Simulation summary

1. ThRu (Pm-3m, #221): r2SCAN+rVV10 volume 22.1 Å³ per atom
2. YMgGeH (P-6m2, #187): DFT (r2SCAN) volume 16.9 Å³ per atom
3. CdI2-type MgBr2 (P-3m1): r2SCAN+rVV10 volume 26.4 Å³ per atom
4. Mo2Au6AlC (Pmm2, #25): DFT (r2SCAN) volume 15.8 Å³ per atom